Simulation summary

| compound | space group | case | theory | remark | result |
|---|---|---|---|---|---|
| NaBaHgSb | F-43m, #216 | - | PET-OMat-S+D3(BJ) (machine-learned potential) | - | lowest optical phonon frequency at Γ (imaginary shown as negative) 55.65 cm^-1 |
| alpha-molybdenum diboride | - | -1.5% biaxial strain in the (11-20) plane | optB88-vdW | - | D(E) averaged from about 0.2 eV below to about 0.2 eV above E_F 0.500 states/eV per atom; Fermi-surface average of v_F 6.394 10⁵ m/s; strain energy 7.914 meV/atom; half-trace of the in-plane stress tensor (compression negative) -9.647 GPa |
| W2CoPt2Ni | P4mm, #99 | - | PBEsol+DMFT | - | largest long-lived d-shell local moment in the paramagnetic state 1.622 μB; max. instantaneous d moment 1.855 μB |
| CaSnSb2O8 | C2/m | - | SCAN | - | CBM effective mass 0.26 m₀ |
| Ru7PtNi2 | P3m1, #156 | - | PET-OMat-S (machine-learned potential) | without LO-TO splitting | maximum zone-center phonon frequency (no LO-TO splitting) 265 cm^-1 |
| Ti3GaC | Pm-3m | - | OFR2 | - | D(E) averaged from about 0.2 eV below to about 0.2 eV above E_F 0.601 states/eV per atom |
| RbKNaAuF6 | F-43m, #216 | - | DFT-PBEsol | - | D(E) averaged from about 0.2 eV below to about 0.2 eV above E_F 0.902 states/eV per atom |
| Hf2Ag2ZnF14 | C2/m, #12 | at 7.5 GPa | DFT-r2SCAN | doubtful | reciprocal of the direction-averaged inverse hole effective mass 2.226 m₀ |